[r2SCAN+rVV10] MgAs2Se4 in R-3m: electron density of states mass = 0.28 m_e, effective density of conduction states at 300 K = 3.6e+18 per cm³, distance to the next conduction band = 0.60 eV, hole mass = 1.4 m_e, hole density of states mass = 3.8 m_e, effective density of valence states at 300 K = 1.9e+20 per cm³
[r2SCAN+rVV10 shifted to the HSE06 gap] UI2Br4 in P-1: refractive index at long wavelengths = 2.33, electronic permittivity = 5.41, refractive index at 589 nm = 3.15, birefringence at long wavelengths = 0.265, birefringence at 589 nm = 1.309, onset of direct absorption at 1 per μm = 2.03 eV